Simulation summary

r²SCAN+U+rVV10 predicts that a hexagonal rubidium nickel tribromide(11-20) slab (space group No. 194) (Br termination above RbNiBr) has a displacement of surface bromine atoms away from the middle of the slab of -0.07 angstrom. r²SCAN+rVV10 predicts that a monoclinic As2Se2S(100) slab (space group No. 12) (Se termination above As) has a displacement of surface selenium atoms away from the middle of the slab of 0.05 angstrom.